* Li2TaNbO6 (space group R-3, no. 148), (11-20) surface, 7.7 Å film: DFT-PBEsol IP 6.94 eV